Simulation summary

Pt(0001) surface [P63/mmc], t_film = 11.5 Å by TM → average DOS within approximately ±0.4 eV of the Fermi level 1.659 states/eV per atom
Fe5Hf [F-43m], point defect Cu_Fe (16-fold site), site fraction 1/20 by DFT-PBEsol → average DOS within approximately ±0.4 eV of the Fermi level 0.931 states/eV per atom, spin polarisation near the Fermi level -19.74 %, net μ_spin per cell 35.85 Bohr magnetons, largest single-site spin moment (m_max) 2.820 Bohr magnetons